First-principles data

1. dimerized Si(100)-(2×1) with one terminal Si-H bond per dimer atom, etch step (*Si)2(*SiH)Si• + HCl(g) → (*Si)2(*SiH)SiCl + H(g) (the dangling bond taking Cl from HCl), 1.18 nm² cell: HSE06-D3(BJ)//r²SCAN+rVV10 (remark: this method missed its lab check on barriers; semilocal DFT tends to lower or remove radicals' barriers) ΔE‡ relative to the adsorbed reactants 0.90 eV, TS energy relative to isolated reactants 0.63 eV, activation energy of the reverse reaction starting from the adsorbed products 0.36 eV, overall activation energy (maximum energy rise from any state to any later state, desorption included) 0.90 eV
2. hydroxylated (101) surface of α-cristobalite SiO2, 4.9 OH nm⁻², all single silanols, reaction O-H* + VCp2 → O-V(C5H5)* + CpH (first ligand exchange), 1.63 nm² cell: r²SCAN+rVV10 (remark: this method missed its lab check on barriers; a second program differs on some of this step's energies) forward reaction barrier from the adsorbed state 1.10 eV, E_TS relative to separated reactants 0.37 eV, reverse reaction barrier relative to the adsorbed product state 0.80 eV, overall activation energy, largest rise from any state to a later one, with desorption included 1.69 eV
3. LaF3(0001), ligand transfer F* + B(OCH3)3 → OCH3* + BF(OCH3)2, which hands OCH3 to a top La atom (originally bonded to 9 F), 1.33 nm² cell: RPBE//r²SCAN+rVV10 (remark: r2SCAN+rVV10 missed its lab check on barriers; a higher saddle may lie on the way; a lower path may exist; the saddle covers only a later part of the step) intrinsic barrier from the adsorbed state 1.08 eV, transition state energy with respect to the separated reactants 1.39 eV
4. clean InP(110), reaction H2O(g) → OH* + H* (dissociative adsorption; OH goes to the In atom and H to the P atom) at two top atoms that face each other across a trough (bare In and bare P), 1.47 nm² cell: rev-vdW-DF2//r²SCAN+rVV10 (remark: r2SCAN+rVV10 missed its lab check on barriers) barrier height ΔE‡ referenced to the adsorbed reactant state 0.80 eV, TS energy relative to isolated reactants -0.05 eV, E_a (reverse) 0.13 eV
5. Cl-terminated m-HfO2(-111) (9.2 Cl nm⁻²), ligand transfer Cl* + HBr → Br* + HCl, which hands Br to a top Hf atom (originally bonded to 4 O and 3 Cl), 1.31 nm² cell: ωB97M-V//r²SCAN+rVV10 (remark: r2SCAN+rVV10 missed its lab check on barriers; a lower path may exist; includes the strain of a crowded layer) intrinsic barrier from the adsorbed state 1.76 eV, transition state energy with respect to the separated reactants 1.52 eV, overall energy barrier, desorption included (largest energy rise from any state to any later state) 1.76 eV
6. (110) surface of germanium with every outermost atom terminated by a single hydrogen atom, etch step (*Ge)(*GeH)2Ge• + COF2(g) → (*Ge)(*GeH)2GeF + COF(g) (the dangling bond taking F from COF2), 1.36 nm² cell: rev-vdW-DF2//r²SCAN+rVV10 (remark: r2SCAN+rVV10 missed its lab check on barriers; semilocal DFT tends to lower or remove radicals' barriers) ΔE‡ relative to the adsorbed reactants 1.08 eV, TS energy relative to isolated reactants 0.91 eV, activation energy of the reverse reaction starting from the adsorbed products 0.64 eV, overall activation energy (maximum energy rise from any state to any later state, desorption included) 1.08 eV
7. otherwise bare InN(10-10), reaction H2O(g) + H* → OH* + H2(g) (exchange with a surface group; the molecule's H atom bonds to the surface group's H atom, and the rest of the molecule stays on the surface) at a surface In atom, 1.61 nm² cell: r²SCAN+rVV10 (remark: not checked against measurements) forward reaction barrier from the adsorbed state 0.86 eV, E_TS relative to separated reactants -0.06 eV, reverse reaction barrier relative to the adsorbed product state 0.44 eV
8. MgCl2(10-14) surface, ligand transfer Cl* + Htfac → tfac* + HCl (tfac = trifluoroacetylacetonate), which hands tfac to a top Mg atom (originally bonded to 5 Cl), 1.56 nm² cell: r²SCAN+rVV10 (remark: this method missed its lab check on barriers; a higher saddle may lie on the way; a lower path may exist; the saddle may be that of another motion) intrinsic barrier from the adsorbed state 1.35 eV, transition state energy with respect to the separated reactants 0.27 eV, activation energy of the reverse reaction, measured from the adsorbed products 0.13 eV
9. hydroxylated hexagonal La2O3(0001), with 10.0 OH per nm², etch step *La + *OH + HF(g) → *La-F + H2O(g) (HF turning OH into H2O), 1.20 nm² cell: HSE06-D3(BJ)//r²SCAN+rVV10 (remark: not checked against measurements; a higher saddle may lie on the way; the saddle covers only a later part of the step; the surface has many forms, and lower ones may exist; the surface is metastable, as it has a lower form) forward barrier from the starting geometry of the path 0.45 eV, TS energy relative to isolated reactants -1.24 eV
10. Cl-terminated Si0.5Ge0.5(100)-(2×1) with one Cl per dimer atom, etch step Cl2(g) → Cl (held as an anion, near the surface but with no covalent bond to it) + Cl (on the site's neighbour Ge and the site's own Si), with the surface's Ge-Si (the named bond) parted (the first reaction of Cl2 near the Si-Ge dimer bond of (*Ge)2(*GeCl)SiCl), near the site: one Ge that starts bonded to Cl at 2.16, Si at 2.40, Si at 2.41 and Si at 2.46 Å, 1.22 nm² cell: rev-vdW-DF2//r²SCAN+rVV10 (remark: r2SCAN+rVV10 missed its lab check on barriers; another bond may react more easily; one random arrangement of the alloy) ΔE‡ relative to the adsorbed reactants 0.43 eV, TS energy relative to isolated reactants 0.22 eV, E_a (reverse) 0.50 eV, largest energy rise from any state to a later one on the reaction profile (overall barrier) 0.43 eV
11. bare (110)-oriented rutile GeO2 surface, etch step COF2(g) → COF (on 1 O) + F (on 1 Ge) (COF2 breaking its C-F bond), 1.07 nm² cell: rev-vdW-DF2//r²SCAN+rVV10 (remark: not checked against measurements; sensitive to the slab's thickness) ΔE‡ relative to the adsorbed reactants 0.61 eV, TS energy relative to isolated reactants -0.01 eV, E_a (reverse) 1.33 eV, largest energy rise from any state to a later one on the reaction profile (overall barrier) 0.61 eV
12. H-terminated 2×1 surface of 3C-SiC(001), reaction SiH2Cl2(g) + H* → SiH2Cl* + HCl(g) (exchange with a surface group; the two bonds swap partners) at a surface Si atom, 1.52 nm² cell: rev-vdW-DF2//r²SCAN+rVV10 (remark: not checked against measurements) forward reaction barrier from the adsorbed state 2.47 eV, E_TS relative to separated reactants 2.18 eV, reverse reaction barrier relative to the adsorbed product state 1.49 eV, overall activation energy, largest rise from any state to a later one, with desorption included 2.47 eV
13. surface site with coordination number 5 on α-AlF3(01-12), ligand transfer F* + Zn(CH3)2 → CH3* + ZnF(CH3), which hands CH3 to a top Al atom (originally bonded to 5 F), 1.92 nm² cell: r²SCAN+rVV10 (remark: this method missed its lab check on barriers; no saddle was found) intrinsic barrier from the adsorbed state 2.87 eV
14. NH2/NH-terminated β-Si3N4(0001) (6.0 and 6.0 nm⁻², respectively), etch step (*N)2(*NH)Si(NH2) + HF(g) + MeOH(g) → (*N)2(*NH)SiF + CH3OH(g) + NH3(g) (HF replacing NH2, with MeOH as the proton's relay), 1.50 nm² cell: r²SCAN+rVV10 (remark: this method missed its lab check on barriers; other bonds change too) intrinsic barrier from the adsorbed state 1.13 eV
15. bare Pt(111), reaction BCl3 → BCl2* + Cl* (dissociative adsorption), 1.07 nm² cell: r²SCAN+rVV10 (remark: this method missed its lab check on barriers; its electronic state is in doubt) forward reaction barrier from the adsorbed state 0.10 eV, E_TS relative to separated reactants -1.10 eV, energy barrier of the reverse step 0.11 eV, maximum uphill energy along the reaction pathway, from any state to any later one 0.10 eV
16. clean (0001) facet of α-phase Al2O3, reaction SiH3* → SiH2* + H* (further dissociation; following SiH3(NiPr2) → SiH3* + NiPr2*; the grafted Si is bonded to one O of the surface), 1.37 nm² cell: HSE06-D3(BJ)//r²SCAN+rVV10 (remark: not checked against measurements) reaction barrier 0.30 eV, energy barrier of the reverse step 0.75 eV